Computed values

- rhombohedral Pb3ZnS2Se2 (R3m, #160): HSE (remark: without LO-TO splitting) highest Γ-point phonon frequency 243 1/cm
- tetragonal Sc2RuPt intermetallic (P4/mmm, #123), +1% biaxial strain parallel to (100): PET-OMAD-S (machine-learned potential) cell volume per atom 17 Å^3/atom
- tetragonal TlHBr2 (I4/mcm, #140): MN12-L hole effective mass (harmonic mean over directions) 0.642 m_e
- tetragonal Pd2Ag2Al intermetallic (I4/mmm, #139): HSE bulk elastic modulus 120 GPa